At the r2SCAN+rVV10 level, monoclinic Sr2LaNpP4 (space group P2/m, #10) shows a mean net atomic charge of Sr from Bader analysis of 1.43 e, a mean net atomic charge of La from Bader analysis of 1.69 e, a mean net atomic charge of Np from Bader analysis of 1.73 e and a mean net atomic charge of P from Bader analysis of -1.57 e.

At the r2SCAN+rVV10 level, monoclinic Cs3AuIBr (space group P21/m, #11) shows a mean net atomic charge of Cs from Bader analysis of 0.79 e, a mean net atomic charge of Au from Bader analysis of -0.71 e, a mean net atomic charge of I from Bader analysis of -0.83 e and a mean net atomic charge of Br from Bader analysis of -0.84 e.

According to r²SCAN, tetragonal Pd12Zn3As (space group P4/mmm, #123) has a mean net atomic charge of Pd from Bader analysis of -0.16 e, a mean net atomic charge of Zn from Bader analysis of 0.58 e and a mean net atomic charge of As from Bader analysis of 0.20 e.

According to r²SCAN, monoclinic La11Pd4Ge6 (space group C2/m, #12) has a mean net atomic charge of La from Bader analysis of 1.29 e, a mean net atomic charge of Pd from Bader analysis of -1.09 e and a mean net atomic charge of Ge from Bader analysis of -1.64 e.

At the r²SCAN level, rhombohedral Sr4RuO6 (space group R-3c, #167) shows a mean net atomic charge of Sr from Bader analysis of 1.56 e, a mean net atomic charge of Ru from Bader analysis of 1.70 e and a mean net atomic charge of O from Bader analysis of -1.32 e.

At the r²SCAN level, Ni2RuPdAl4 (space group R-3m) shows a mean net atomic charge of Ni from Bader analysis of -1.21 e, a mean net atomic charge of Ru from Bader analysis of -3.01 e, a mean net atomic charge of Pd from Bader analysis of -2.24 e and a mean net atomic charge of Al from Bader analysis of 1.92 e.

At the r2SCAN+U level, orthorhombic KCu3O(SO4)2Cl (space group Pnma, #62) shows a mean net atomic charge of K from Bader analysis of 0.89 e, a mean net atomic charge of Cu from Bader analysis of 1.28 e, a mean net atomic charge of S from Bader analysis of 4.07 e, a mean net atomic charge of Cl from Bader analysis of -0.60 e and a mean net atomic charge of O from Bader analysis of -1.36 e.

According to r²SCAN, orthorhombic ScWCr (space group Imma, #74) has a mean net atomic charge of Sc from Bader analysis of 1.50 e, a mean net atomic charge of W from Bader analysis of -1.30 e and a mean net atomic charge of Cr from Bader analysis of -0.19 e.

According to r²SCAN, rhombohedral LaNi2RuGa4 (space group R-3m, #166) has a mean net atomic charge of La from Bader analysis of 1.43 e, a mean net atomic charge of Ni from Bader analysis of -0.45 e, a mean net atomic charge of Ru from Bader analysis of -0.69 e and a mean net atomic charge of Ga from Bader analysis of 0.04 e.

At the r²SCAN level, tetragonal SrAg2GaSn (space group I4mm, #107) shows a mean net atomic charge of Sr from Bader analysis of 1.42 e, a mean net atomic charge of Ag from Bader analysis of -0.47 e, a mean net atomic charge of Ga from Bader analysis of -0.12 e and a mean net atomic charge of Sn from Bader analysis of -0.36 e.

According to r²SCAN, tetragonal Ti2CrRu (space group P4/mmm, #123) has a mean net atomic charge of Ti from Bader analysis of 1.21 e, a mean net atomic charge of Cr from Bader analysis of -0.80 e and a mean net atomic charge of Ru from Bader analysis of -1.63 e.

According to r²SCAN, orthorhombic ScVRh2Sb2 (space group Pmn21, #31) has a mean net atomic charge of Sc from Bader analysis of 1.58 e, a mean net atomic charge of V from Bader analysis of 1.20 e, a mean net atomic charge of Rh from Bader analysis of -1.21 e and a mean net atomic charge of Sb from Bader analysis of -0.18 e.

According to r²SCAN, orthorhombic Sr3Zn3Si2 (space group Cmcm, #63) has a mean net atomic charge of Sr from Bader analysis of 1.35 e, a mean net atomic charge of Zn from Bader analysis of -0.53 e and a mean net atomic charge of Si from Bader analysis of -1.24 e.

According to r²SCAN, orthorhombic La3GeSi (space group Pmmn, #59) has a mean net atomic charge of La from Bader analysis of 1.05 e, a mean net atomic charge of Ge from Bader analysis of -1.58 e and a mean net atomic charge of Si from Bader analysis of -1.56 e.

At the r²SCAN level, YNbO2(TeO3)2 (space group Cmce) shows a mean net atomic charge of Y from Bader analysis of 2.33 e, a mean net atomic charge of Nb from Bader analysis of 2.88 e, a mean net atomic charge of Te from Bader analysis of 2.41 e and a mean net atomic charge of O from Bader analysis of -1.25 e.

At the r2SCAN+U level, K2MoCl2F4 (space group C2/m) shows a mean net atomic charge of K from Bader analysis of 0.91 e, a mean net atomic charge of Mo from Bader analysis of 2.45 e, a mean net atomic charge of Cl from Bader analysis of -0.69 e and a mean net atomic charge of F from Bader analysis of -0.72 e.

At the r²SCAN level, LaMg2Ru (space group Pnma) shows a mean net atomic charge of La from Bader analysis of 0.96 e, a mean net atomic charge of Mg from Bader analysis of 1.28 e and a mean net atomic charge of Ru from Bader analysis of -3.52 e.

According to r²SCAN, hexagonal AcZn3N3 (space group P63/m, #176) has a mean net atomic charge of Zn from Bader analysis of 0.94 e, a mean net atomic charge of Ac from Bader analysis of 2.03 e and a mean net atomic charge of N from Bader analysis of -1.62 e.

At the r²SCAN level, tetragonal PtCu6Ag (space group P4/mmm, #123) shows a mean net atomic charge of Pt from Bader analysis of -0.71 e, a mean net atomic charge of Cu from Bader analysis of 0.15 e and a mean net atomic charge of Ag from Bader analysis of -0.17 e.

At the r²SCAN level, monoclinic InAl7N8 (space group Cm, #8) shows a mean net atomic charge of In from Bader analysis of 1.54 e, a mean net atomic charge of Al from Bader analysis of 2.48 e and a mean net atomic charge of N from Bader analysis of -2.36 e.

At the r²SCAN level, orthorhombic GaCr2V2Se8 (space group Imm2, #44) shows a mean net atomic charge of Ga from Bader analysis of 1.08 e, a mean net atomic charge of Cr from Bader analysis of 1.24 e, a mean net atomic charge of V from Bader analysis of 1.39 e and a mean net atomic charge of Se from Bader analysis of -0.79 e.

At the r²SCAN level, orthorhombic ZrIrAs (space group Imm2, #44) shows a mean net atomic charge of Zr from Bader analysis of 1.74 e, a mean net atomic charge of Ir from Bader analysis of -1.23 e and a mean net atomic charge of As from Bader analysis of -0.52 e.

At the r²SCAN level, W2CuP3 (space group C2/m) shows a mean net atomic charge of W from Bader analysis of 1.02 e, a mean net atomic charge of Cu from Bader analysis of 0.31 e and a mean net atomic charge of P from Bader analysis of -0.79 e.

At the r2SCAN+rVV10 level, La3SbP2 (space group Immm) shows a mean net atomic charge of La from Bader analysis of 1.67 e, a mean net atomic charge of Sb from Bader analysis of -1.54 e and a mean net atomic charge of P from Bader analysis of -1.74 e.

According to r²SCAN, orthorhombic CaLaPtAu (space group Amm2, #38) has a mean net atomic charge of Ca from Bader analysis of 1.40 e, a mean net atomic charge of La from Bader analysis of 1.52 e, a mean net atomic charge of Pt from Bader analysis of -1.57 e and a mean net atomic charge of Au from Bader analysis of -1.34 e.

According to r²SCAN, orthorhombic Ti4VRu3 (space group Pmmm, #47) has a mean net atomic charge of Ti from Bader analysis of 1.30 e, a mean net atomic charge of V from Bader analysis of -0.10 e and a mean net atomic charge of Ru from Bader analysis of -1.70 e.

At the r²SCAN level, monoclinic Ba3LaV3O12 (space group Cm, #8) shows a mean net atomic charge of Ba from Bader analysis of 1.63 e, a mean net atomic charge of La from Bader analysis of 2.27 e, a mean net atomic charge of V from Bader analysis of 2.22 e and a mean net atomic charge of O from Bader analysis of -1.15 e.

At the r²SCAN level, hexagonal LaPt5 (space group P6/mmm, #191) shows a mean net atomic charge of La from Bader analysis of 1.80 e and a mean net atomic charge of Pt from Bader analysis of -0.36 e.

At the r²SCAN level, orthorhombic Er3Ir3Ga8 (space group Immm, #71) shows a mean net atomic charge of Er from Bader analysis of 1.63 e, a mean net atomic charge of Ir from Bader analysis of -1.29 e and a mean net atomic charge of Ga from Bader analysis of -0.13 e.

According to r²SCAN, tetragonal Ni2PdAl2 (space group P4/mbm, #127) has a mean net atomic charge of Ni from Bader analysis of -1.63 e, a mean net atomic charge of Pd from Bader analysis of -0.59 e and a mean net atomic charge of Al from Bader analysis of 1.92 e.

At the r²SCAN level, trigonal SrPtPuO6 (space group P-31c, #163) shows a mean net atomic charge of Sr from Bader analysis of 1.70 e, a mean net atomic charge of Pt from Bader analysis of 1.63 e, a mean net atomic charge of Pu from Bader analysis of 2.62 e and a mean net atomic charge of O from Bader analysis of -0.99 e.

At the r²SCAN level, orthorhombic Li2Sr2Ge3 (space group Cmcm, #63) shows a mean net atomic charge of Li from Bader analysis of 0.85 e, a mean net atomic charge of Sr from Bader analysis of 1.35 e and a mean net atomic charge of Ge from Bader analysis of -1.46 e.